bare C54-TiSi2(001), surface Ti atom (bonded to 7 Si, and to C and Co of the adsorbate; 0.1 Å below the adsorbate-free surface's top heavy atom) beside intact adsorbed CoCp(CO)2, coverage 0.64 per nm² by PBEsol ΔSCF on r2SCAN+rVV10 geometries (remark: its lab check passed, but had no case like this; the thin slab distorts; the surface is metastable, as it has a lower form; its calibration, in a metal, may not carry over; at best metastable, as a reacted form is lower; a bond of the surface opens) => EB(Ti 2p3/2) (EF = 0, calibrated to one experimental line) 453.86 eV
(111)-oriented TiN with O on every N site of the next growth layer and H attached to one of every three such O atoms, surface Ti atom (bonded to 3 O, and to O of the adsorbate; 0.6 Å above the adsorbate-free surface's top heavy atom) beside reacted O3 (split into O (on Ti) and O2 (on Ti)), adsorption density 1.08 nm⁻² by PBEsol ΔSCF on r2SCAN+rVV10 geometries (remark: its lab check passed, but had no case like this; an idealized termination; its calibration, in a metal, may not carry over; other products may be lower) => EB(Ti 2p3/2) (EF = 0, calibrated to one experimental line) 455.97 eV